r²SCAN run on NbRu2NiAl2 in Amm2, (010) surface, 8.4 Å film finished: average nearest-neighbor distance = 2.545 Å, slab thickness between the outermost nuclei = 6.473 Å, min. internuclear distance = 2.475 Å